Calculated properties

α-CaF2, substitutional arsenic on the fluorine site (As_{F}) | r2SCAN meta-GGA | d_NN(As–Ca) at q = -2 2.59 Å | displacement of As from the lattice site in charge state -2 0.90 Å